Computed values

r2SCAN+rVV10 run on defect-pyrochlore-structured PbSnO₃, stress-free, space group Ima2 (remark: not checked against measurements; the defect-pyrochlore cell's phonons weren't tested) finished: mean bond length of Pb = 2.308 Å, effective coordination number of Pb = 3.1, mean bond length of Sn = 2.062 Å, effective coordination number of Sn = 5.9
r2SCAN+rVV10 run on (100)-oriented 180° domain wall in tetragonal PbTi₀.₉₁₇Zr₀.₀₈₃O₃, one random 180-site configuration finished: mean bond length of Pb (inside a domain) = 2.661 Å, mean bond length of Ti (inside a domain) = 1.948 Å, mean bond length of Zr (inside a domain) = 2.103 Å, mean bond length of Pb (at the wall) = 2.840 Å, mean bond length of Ti (at the wall) = 1.971 Å, mean bond length of Zr (at the wall) = 2.097 Å
r2SCAN+rVV10 run on (100)-oriented 180° domain wall in tetragonal Pb₀.₈₃₃Sr₀.₁₆₇TiO₃, one random 180-site configuration finished: mean bond length of Pb (inside a domain) = 2.793 Å, mean bond length of Sr (inside a domain) = 2.788 Å, mean bond length of Ti (inside a domain) = 1.996 Å, mean bond length of Pb (at the wall) = 2.801 Å, mean bond length of Sr (at the wall) = 2.776 Å, mean bond length of Ti (at the wall) = 1.990 Å
r2SCAN+rVV10 run on PbTiO₃ (perovskite), film orientation: (001), biaxial strain: -3%, SG: P4mm (remark: not checked against measurements; functionals give different forms of the perovskite cell) finished: mean bond length of Pb = 2.617 Å, shortest bond of Pb = 2.503 Å, effective coordination number of Pb = 7.8, largest displacement of Pb from its ideal site = 0.53 Å, mean bond length of Ti = 1.907 Å, shortest bond of Ti = 1.761 Å